Calculated properties

Within r2SCAN+rVV10, BrCl3CuTl2 (Immm, #71) is found to have an energy of formation of -0.9 eV per atom. CaCdCl6Rb2 (Fm-3m, #225) was studied in r2SCAN+rVV10, where its energy of formation equals -2.2 eV per atom. Within DFT-r2SCAN, Ca2O6OsPb (R3, #146) is found to have an energy of formation of -2.0 eV per atom. Within DFT-r2SCAN, AgScZr (C2/m, #12) is found to have an energy of formation of -0.1 eV per atom. Within DFT-r2SCAN, Ba2F8Hf (Cm, #8) is found to have an energy of formation of -4.2 eV per atom. Ca8LaPt6 (R-3, #148) was studied in DFT-r2SCAN, where its energy of formation equals -0.9 eV per atom. Cr2MnV2 (Cmcm, #63) was studied in DFT-r2SCAN, where its energy of formation equals -0.1 eV per atom. PtSr3Zn (P21/m, #11) was studied in DFT-r2SCAN, where its energy of formation equals -0.5 eV per atom. Within DFT-r2SCAN, Co4IrNb (F-43m, #216) is found to have an energy of formation of -0.2 eV per atom. K3Li2Ba3Al4O2(BO3)6F (P-62c) was studied in DFT-r2SCAN, where its energy of formation equals -2.9 eV per atom. Within DFT-r2SCAN, IrMnRhZr (F-43m, #216) is found to have an energy of formation of -0.8 eV per atom. CdCl6Mn2 (P-31m, #162) was studied in r2SCAN+U+rVV10, where its energy of formation equals -1.5 eV per atom. Within r2SCAN+rVV10, GeH2I2 (C2/m, #12) is found to have an energy of formation of -0.2 eV per atom. MgO24V12Zn6 (P1, #1) was studied in r2SCAN+U, where its energy of formation equals -2.3 eV per atom. Within r2SCAN+rVV10, Br5Cs2LiTl (Cmc21, #36) is found to have an energy of formation of -1.5 eV per atom. Within DFT-r2SCAN, Pd7S4 (P21212, #18) is found to have an energy of formation of -0.3 eV per atom. Within r2SCAN+U, BiMg2MnO6 (Cmcm, #63) is found to have an energy of formation of -2.0 eV per atom. Within DFT-r2SCAN, IrNb14Pt (Cmmm, #65) is found to have an energy of formation of -0.2 eV per atom. Rh3SbZn2 (P-3m1, #164) was studied in DFT-r2SCAN, where its energy of formation equals -0.5 eV per atom. Within DFT-r2SCAN, La4Pd2Ag5 (P2/m) is found to have an energy of formation of -0.4 eV per atom. PdSiZr (Pnma, #62) was studied in DFT-r2SCAN, where its energy of formation equals -1.0 eV per atom. Within r2SCAN+rVV10, BaBr6Tc (C2/m, #12) is found to have an energy of formation of -1.3 eV per atom. Within r2SCAN+rVV10, BaBi2Sn6 (C2/m, #12) is found to have an energy of formation of -0.2 eV per atom. MnS6Ta2 (C2/m, #12) was studied in r2SCAN+rVV10, where its energy of formation equals -1.0 eV per atom.